Computed values

Q: What does DFT-r2SCAN give for ordered Ta0.5Nb0.5Au (#123)?
A: The density is 15.98 g/cm³, the mean distance to the nearest neighbour is 2.886 Å, the lattice constant a is 4.082 Å, the lattice constant c is 4.164 Å and the mean distance from the Au site to its 12 nearest neighbours is 2.906 Å.

Q: What does optB86b-vdW give for BaInN (P4/nmm)?
A: The formation energy is -0.5 eV/atom.